First-principles data

According to r2SCAN+U+rVV10, cobalt sesquioxide (Co2O3) (C2/m, monoclinic) has a formation energy of -0.9 eV per atom.